crystal & symmetry & method & result \\
\hline
Ag3Zn2Ga & Cmcm & r2SCAN & n(Ag 4d) per atom summed over filled states 9.8; DOS-weighted average of E − E$_{F}$ over occupied Ag 4d states -5.34 eV; n(Zn 3d) per atom summed over filled states 10; DOS-weighted average of E − E$_{F}$ over occupied Zn 3d states -8.01 eV; n(Ga 4s) per atom summed over filled states 1.5; DOS-weighted average of E − E$_{F}$ over occupied Ga 4s states -6.75 eV \\
C$_{10}$H$_{10}$Cl$_{4}$N$_{6}$Zn & Cmc2$_{1}$ & r2SCAN+rVV10 & ΔE$_{hull}$ 205 meV per atom; atomisation energy per atom 4.65 eV atom⁻¹; crystallographic density D$_{x}$ 1.77 g/cm³ \\